First-principles data

Formula	Case	Method	Remark	Result
amorphous InGaZnO4 of low density (5.53 g/cm³)	O atom (bonded to 2 In and 1 Zn; 3.21 Å from the defect) at an O vacancy with one H 2.2 Å away (charge -1; as H on metal; the missing O was bonded to 2 In and 1 Ga; the metals nearest to the vacant site are In at 1.4 Å, In at 1.9 Å, Ga at 2.9 Å, Zn at 3.0 Å and Ga at 3.1 Å)	HSE06 on r2SCAN geometries	such values missed their lab check; a learned potential made the glass; it may ionize in a larger cell; metals trap two of the electrons, and in HSE06 such forms are almost never as stable as charge +1	oxygen-17 quadrupolar coupling C_Q 4.92 MHz
α-alumina	Ca-C pair (CaAl–CO), charge 0, spin 1/2, about C1 symmetry, nucleus: C with 1 O at 1.51 Å, 3 Al at 1.91 to 2.14 Å and 1 Ca at 2.31 Å, part of the defect and with the most spin	HSE06 hybrid DFT	this charge is never the stable one	smallest-magnitude principal component of the carbon-13 HFC tensor -10.2 MHz; middle principal component of the carbon-13 HFC tensor (ordered by magnitude) -14.4 MHz; largest-magnitude principal component of the carbon-13 HFC tensor 191 MHz; core-polarization contribution to the ¹³C isotropic hyperfine coupling constant -76.3 MHz
hydroxylated bixbyite Y2O3(111) surface with 3.1 bridging OH groups per nm²	C atom (in C2H5S; bonded to 2 H, C and S) of reacted EtSH (split into C2H5S (on Y) and H (on O)), coverage 0.52 × 10¹⁴ cm⁻²	r2SCAN on r2SCAN+rVV10 geometries	other products may be lower	atoms-in-molecules (AIM) charge on C in the ground state -0.05 e; q_Bader(C) with the core hole (hole charge included) -1.07 e; adsorbate Bader electron gain in the core-hole state (overstates charge transfer) 0.19
Hf at an Ru site in a-Ru50Zr50	site-averaged	r2SCAN meta-GGA	not checked against measurements; a learned potential made the glass; some hops differ from the host atom's; sites were chosen for an easy hop of the host's atom	E_b(solute–V_Ru), neighbouring pair, positive for attraction -0.34 eV